r2SCAN predicts that Fe2GeS4 [Pnma] has an energy above the convex hull of 42 meV atom⁻¹, an E_coh of 4.03 eV/atom and a calculated density of 3.96 g/cm3.